1. tungsten niobium silicide (WNbSi4) (space group #123): rSCAN (remark: doubtful: it includes the strain energy of another functional's geometry) formation energy from the elements -0.36 eV per atom
2. InAuCuSn (space group P3m1): r2SCAN formation energy from the elements -0.14 eV per atom
3. B2 LiAg: PBEsol formation energy from the elements -0.18 eV per atom
4. YB6 (space group Pm-3m): PBEsol formation energy from the elements -0.40 eV per atom